Formula & Symmetry & Functional & Computed band gap E$_{g}$ [eV] & observed \\
\hline
Mg$_{3}$Ag & Pmmn & r2SCAN & 0.00 & Mg3Ag (phase not stated): band gap 0 eV (metallic, no gap) \\